Computed values

BaAu2SnS4 (I222), (010) surface, 3.8 Å film by r2SCAN => EA 3.70 eV
Zn3Ga2Se6 (zinc gallium selenide) (R3, No. 146) by r²SCAN+D4 => calculated maximum bandgap in the neighbourhood of the Fermi energy 1.758 eV, calculated E_LUMO − E_HOMO 1.758 eV
Ta3C2 (R-3m), (11-20) surface, 10.9 Å film by SCAN+rVV10 => average DOS within approximately ±0.2 eV of the Fermi level 0.505 states/eV per atom
Ir-Rh-Pt compound IrRh2Pt (R-3m, No. 166), (11-20)-oriented surface, film 6.8 angstroms in thickness by HSE12s => average DOS within approximately ±0.2 eV of the Fermi level 0.802 states/eV per atom
Mg-Pt-Pd compound Mg3PtPd (Cmcm, No. 63), (110)-oriented surface, film 8.8 angstroms in thickness by rev-vdW-DF2 => work function Φ 3.84 eV
HfTiSnS6 (hafnium titanium tin sulfide) (R3, No. 146), 2D sheet, 2-layer slab by r²SCAN+D3(BJ) (remark: doubtful: the cells may differ in a second way, such as a distortion that only some of them made, so their differences needn't come from the stated change) => calculated minimum direct band gap 1.241 eV
Cs3RbK2Sb2 (P3m1), (11-20) surface, 9.2 Å film by HSE06 => calculated minimum direct band gap 0.367 eV
Ti-W-Al compound Ti3W3Al2 (R32, No. 155) by PBEsol => average DOS within approximately ±0.4 eV of the Fermi level 1.049 states/eV per atom
orthorhombic copper cadmium germanium selenide, (010)-oriented surface, film 13.7 angstroms in thickness by r²SCAN+rVV10 => EA 4.91 eV
Hf-Ti-Ta-Pd compound HfTiTaPd (P4mm, No. 99), (110)-oriented surface, film 6.8 angstroms in thickness by HSE06 => calculated energy gap 0.00 eV
MnFe5Ge3 (P-31m) by GAM => average DOS within approximately ±0.4 eV of the Fermi level 0.939 states/eV per atom, spin polarization around the Fermi energy -41.68 %, largest atomic spin magnetic moment 2.799 Bohr magnetons
zinc molybdate (ZnMoO4) (P2/c, No. 13), (001)-oriented surface, film 9.7 angstroms in thickness by r²SCAN+rVV10 => IP 8.05 eV